Calculated properties

Q: What does rev-vdW-DF2 give for the reaction HfCpNCl* → HfCpN* + Cl* on Hf/N-terminated HfN(100) (remark: this method puts whole depositions too far uphill)?
A: The ΔE_r (each adsorbed species calculated separately) is 0.40 eV.

Task: estimate the r2SCAN+rVV10 result for the reaction O-H* + (O)2Zr(C5H5)(NMe2)* → (O)3Zr(C5H5)* + HNMe2 (later ligand exchange; following O-H* + ZrCp(NMe2)3 → O-Zr(C5H5)(NMe2)2* + HNMe2 and then O-H* + O-Zr(C5H5)(NMe2)2* → (O)2Zr(C5H5)(NMe2)* + HNMe2; the grafted Zr is bonded to three O of the surface) on hydroxylated HfO2(001) of the monoclinic phase, with 7.6 bridging OH groups per nm² (1.06 nm² cell) (remark: not checked against measurements).
Answer: reaction energy to the separated products 1.90 eV, ΔE_rxn to the separated products at the best site found 0.71 eV, reaction energy to the adsorbed products, before desorption 0.60 eV and energy required to desorb the gaseous product 1.30 eV

Q: What does RPBE//rev-vdW-DF2 give for the reaction CH3C(CH2)CH2* → tmm* + H* on Al-terminated Ni2Al3(10-11) (tmm: trimethylenemethane) (remark: not checked against measurements)?
A: The ΔE_r (each adsorbed species calculated separately) is -0.46 eV.

Task: estimate the rev-vdW-DF2 on r2SCAN+rVV10 geometries result for the reaction Si-N + HBr → Si-Br + H-N of one molecule with one Si-N bond in vitreous Hf2Si2O5N2 (at one 1.72 Å bond picked as typical, with the attacked Si bonded to 2 O and 2 N, and the leaving N to 3 Si at angles of 109° and 128° to the bond) (remark: the same calculation in r2SCAN+rVV10 missed its lab check on reaction energies; a learned potential made the glass; other bonds change too; the search is unsure in glasses with a metal; the molecule splits at another bond first; the attacked bond doesn't fully break).
Answer: reaction energy relative to the gas-phase molecule and the pristine glass (negative = exothermic) 1.24 eV

Task: estimate the RPBE//rev-vdW-DF2 result for the reaction Rh(acac)(CO)2* + O* → Rh(acac)(CO)* + CO2* on Rh(100) (acac: acetylacetonate) (remark: this method puts whole depositions too far uphill).
Answer: ΔE_r (each adsorbed species calculated separately) 0.55 eV

Q: What does r2SCAN+rVV10 give for the reaction La-O + H2O → La-OH + H-O of one molecule with one La-O bond in amorphous La2O3 (at one 2.39 Å bond picked for a low product, with the attacked La bonded to 6 O, and the leaving O to 3 La at angles of 105° and 106° to the bond) (remark: this method missed its lab check on reaction energies; a learned potential made the glass; other bonds change too; the search is unsure in glasses with a metal; the molecule falls apart with no barrier; the attacked bond doesn't fully break)?
A: The reaction energy relative to the gas-phase molecule and the pristine glass (negative = exothermic) is -2.15 eV.

Q: What does rev-vdW-DF2 on r2SCAN+rVV10 geometries give for the reaction Hf-O + CH3OH → Hf-OCH3 + H-O of one molecule with one Hf-O bond in vitreous HfSiO4 (at one 2 Å bond picked for a low transition state, with the attacked Hf bonded to 6 O, and the leaving O to 1 Si and 1 Hf at an angle of 164° to the bond) (remark: the same calculation in r2SCAN+rVV10 missed its lab check on reaction energies; a learned potential made the glass; other bonds change too; the search is unsure in glasses with a metal)?
A: The reaction energy relative to the gas-phase molecule and the pristine glass (negative = exothermic) is -0.77 eV.

Task: estimate the r2SCAN+rVV10//rev-vdW-DF2 result for the reaction Al(N(CH3)2)2(iPr-amd)* → Al(N(CH3)2)2* + iPr-amd* on Al-terminated NiAl(100) (iPr-amd: N,N'-diisopropylacetamidinate) (remark: this method puts whole depositions too far uphill).
Answer: ΔE_r (each adsorbed species calculated separately) -1.01 eV